Calculated properties

We ran PBE on the (010) surface of InGaN2 in Pmc21 (5.9 Å film) and found that its E_vac − E_CBM is 4.28 eV. When the (010) facet of AlGa₃N₃P in Cm (t_film = 8.3 Å) is calculated with r2SCAN+rVV10, the E_vac − E_CBM is 3.66 eV. When the (110) facet of chalcopyrite ZnGeP₂ in I-42d (t_film = 7.8 Å) is calculated with PBE, the E_vac − E_CBM is 4.62 eV. Experimentally, ZnGeP2 (I-42d) has an electron affinity of 3.58 eV. We ran PBE+D3(BJ) on a sheet of In₈Te₄SeS₃ (remark: doubtful) and found that its E_vac − E_CBM is 3.89 eV. We ran r²SCAN on the (001) facet of CaI₂ (calcium iodide) in Pnnm (t_film = 13.7 Å) and found that its E_vac − E_CBM is 2.23 eV. We ran LDA on a sheet of Ga₃In₃Se₄Te₂ in Cm (layer count 1) (remark: doubtful) and found that its E_vac − E_CBM is 4.39 eV. We ran PBE0@PBE on the (11-20) facet of GaAlN₂ (gallium aluminum nitride) in P3m1 (t_film = 7.9 Å) and found that its E_vac − E_CBM is 2.95 eV. We ran LDA on a sheet of Ga2TeSe in R3m (1 layer) (remark: doubtful) and found that its E_vac − E_CBM is 4.18 eV. We ran HSE06 on a (010) film of Cd₂SnO₄ (cadmium tin oxide) (thickness ~10 Å, Mg replacing the outermost Cd atoms) and found that its E_vac − E_CBM is 4.81 eV. We ran PBEsol on a (001) film of SnO₂ (tin oxide) (thickness ~8 Å, Si replacing the outermost Sn atoms) and found that its E_vac − E_CBM is 7.11 eV. We ran BLYP on the (010) facet of SiGe in Cm (6.0 Å film with H-terminated surfaces) and found that its E_vac − E_CBM is 3.02 eV. When the (111) facet of cubic SrF₂ in Fm-3m (t_film = 16.6 Å) is calculated with r²SCAN, the E_vac − E_CBM is 0.85 eV. We ran LDA on the (11-20) facet of Al₂NP in P3m1 (t_film = 6.9 Å) and found that its E_vac − E_CBM is 3.93 eV. We ran LDA on a sheet of Sb₂S₃ in Pnma (2 layers thick) and found that its E_vac − E_CBM is 4.48 eV. When a (001) film of MgS (magnesium sulfide) (thickness ~10 Å, Cd replacing the outermost Mg atoms) is calculated with r²SCAN, the E_vac − E_CBM is 4.23 eV. We ran optB86b-vdW on a sheet of Sc2Ge2S5 and found that its E_vac − E_CBM is 5.11 eV. When the (100) facet of Li₃PSe₄ in I-42m (t_film = 6.0 Å) is calculated with RPBE+D3, the E_vac − E_CBM is 3.18 eV. We ran HSE06@PBE on the (010) surface of Sr2CN2Cl2 in C2/m (8.5 Å film) and found that its E_vac − E_CBM is 1.35 eV. When a sheet of PAsO4 in Pnma (1 layer) is calculated with PBE+D3(BJ), the E_vac − E_CBM is 4.33 eV. When a sheet of Hf₂ZrSe₆ (hafnium zirconium selenide) in C2/m (2 layers thick) is calculated with PBE0@PBE, the E_vac − E_CBM is 4.41 eV. We ran r²SCAN on the (11-20) surface of RbLi2H3 in P-3m1 (10.0 Å film) (remark: doubtful: the cells may differ in a second way, such as a distortion that only some of them made, so their differences needn't come from the stated change) and found that its E_vac − E_CBM is 0.36 eV. We ran HSE06 on the (100) surface of GaAl4As5 in I-4 (4.5 Å film) (remark: doubtful: the step to a band edge, which was taken from another method's bands, may not hold here) and found that its E_vac − E_CBM is 4.46 eV. When the (110) facet of InP (indium phosphide) (t_film = 16.9 Å) is calculated with PBE, the E_vac − E_CBM is 4.29 eV. In experiments on it, the electron affinity is 4.38 eV (single crystal, (110) face, photoelectric threshold minus gap). When the (11-20) facet of AlInNSb in R3m (t_film = 3.8 Å) is calculated with LDA, the E_vac − E_CBM is 3.86 eV. We ran HSE06@PBE on the (11-20) facet of CdZnSe₂ (cadmium zinc selenide) in R3m (t_film = 8.4 Å) and found that its E_vac − E_CBM is 4.01 eV. We ran HSE06@PBE on the (100) facet of rutile GeO₂ (t_film = 4.4 Å) and found that its E_vac − E_CBM is 5.65 eV. When a sheet of Pt₃SSe₅ is calculated with LDA (remark: doubtful), the E_vac − E_CBM is 4.78 eV. When a sheet of CaFCl is calculated with PBE+D3 (remark: doubtful), the E_vac − E_CBM is 2.87 eV. We ran PBE on the (110) facet of BeZnO₂ (beryllium zinc oxide) in I-42d (t_film = 7.6 Å) and found that its E_vac − E_CBM is 3.62 eV. When the (100) surface of Ga2AlBi3 in I-4m2 (9.0 Å film) is calculated with PBEsol, the E_vac − E_CBM is 4.02 eV. We ran rSCAN on the (11-20) facet of CaPbS₂ (calcium lead sulfide) in R-3m (t_film = 8.1 Å) and found that its E_vac − E_CBM is 2.51 eV. We ran HSE06@PBE on a sheet of 3R-MoS₂ in R3m (4 layers thick) (remark: doubtful) and found that its E_vac − E_CBM is 3.84 eV. When MoS2 (P63/mmc) is measured, the electron affinity is 4 eV.